Simulation summary

## Hf2CrIn (space group P4/mmm, No. 123), [100] axis strained uniaxially by +0.8%
PET-OMat-S (machine-learned potential) results
lowest optical phonon at the zone centre (negative if imaginary): 76.36 cm⁻¹

## Mn2CoAl (space group F-43m, No. 216), (110)-plane biaxial strain: -3%
GGA-PBEsol results
remark: doubtful
volume: 10.7 Å³ per atom

## NaCaBN2 (space group I-4m2, No. 119)
HSE06 results
computed smallest direct gap: 3.264 eV

## Zr3AuAl3Si2 (space group P-62m, No. 189)
optB86b-vdW results
formation energy: -0.65 eV per atom

## ZrTe2 (space group R-3m, No. 166), [11-20] axis strained uniaxially by -1.2%
HSE06+D3(BJ) results
volume: 28.8 Å³ per atom

## Co2CuAl3 (space group Cmmm, No. 65)
HSE12s results
density of states within about 0.2 eV of the Fermi level: 0.335 states/eV per atom

## VPd7 (space group Fm-3m, No. 225)
HSE06 results
bulk modulus: 178 GPa

## GaAlAs2 (space group P3m1, No. 156)
r²SCAN results
volume: 22.8 Å³ per atom